With DD-PBE0 on HSE06 geometries, we obtain for a vacancy of O in wurtzite ZnO in P63mc (charge +1, spin 1/2, about C3v symmetry, nucleus: Zn with 4 O at 1.96 to 1.97 Å, 3.25 Å from the atom with the most spin) (remark: this charge is never the stable one; the isotropic part lacks core polarization) a ⁶⁷Zn Fermi contact parameter a of -4.59 MHz and an axial hyperfine parameter b(⁶⁷Zn) (where A∥ = a + 2b) of 0.10 MHz.
Calculations on Sn on In's site next to Zn on Ga's site in InGaZnO4 in P2/m (Ga and Zn ordered in rows, charge +1, spin 1/2, on the In site with 6 O at a mean 2.19 Å, about Cs symmetry, nucleus: Zn with 5 O at 1.96 to 2.19 Å, 2.07 Å from the atom with the most spin, mean of 2 alike) with PBEsol on HSE06 geometries (remark: not a gapped ground state in this method; the isotropic part lacks core polarization) yield a ⁶⁷Zn Fermi contact parameter a of -12.5 MHz and an axial hyperfine parameter b(⁶⁷Zn) (where A∥ = a + 2b) of -1.72 MHz.